Calculated properties

PbSn3O8 in Cmmm, (100) surface, 10.2 Å film / PBE+D3 (remark: doubtful: it includes the strain energy of another functional's geometry) / specific surface energy: 1.3 J/m^2
Sc2AlN3 in P21/m, neutral scandium vacancy (site 1 of 2), 24-atom cell / DFT-LDA / calculated largest spacing between adjacent energy levels near the Fermi level: 0.976 eV / calculated electronic gap between occupied and empty levels: 0.000 eV